At the hybrid DFT (HSE06) level, iron platinum (space group #12) shows a theoretical VBM–CBM gap of 0.00 eV. When FePt (P4/mmm) is measured, the band gap is 0 eV (metallic, no gap).

According to DFT (r2SCAN), TiVAs2 (space group P-3m1) has a theoretical VBM–CBM gap of 0.00 eV.

According to r2SCAN+U, RbNp$_{2}$F$_{8}$ (space group #12) has a theoretical VBM–CBM gap of 0.05 eV.

At the DFT (r2SCAN) level, Sr2Pt7ZnP3 (space group I-4m2) shows a theoretical VBM–CBM gap of 0.00 eV.

At the DFT (r2SCAN) level, ScPdCuZn (space group F-43m) shows a theoretical VBM–CBM gap of 0.00 eV.

At the hybrid DFT (HSE06) level, RbFe(SeO$_{4}$)$_{2}$ (space group #150) shows a theoretical VBM–CBM gap of 3.59 eV.

According to DFT (r2SCAN), Y$_{2}$ZrIr$_{3}$ (space group #164) has a theoretical VBM–CBM gap of 0.00 eV.

According to hybrid DFT (HSE06), C$_{3}$H$_{8}$MgN$_{2}$O$_{6}$ (space group #19) has a theoretical VBM–CBM gap of 6.82 eV.

According to hybrid DFT (HSE06), MgNiSi (space group #129) has a theoretical VBM–CBM gap of 0.00 eV.

According to hybrid DFT (HSE06), GaTc3O12 (space group R3c) has a theoretical VBM–CBM gap of 4.78 eV.

At the hybrid DFT (HSE06) level, RbK3Sb2O5 (space group Cm) shows a theoretical VBM–CBM gap of 4.16 eV.

According to DFT (r2SCAN), CdAm6Si2S14 (space group P3) has a theoretical VBM–CBM gap of 0.00 eV.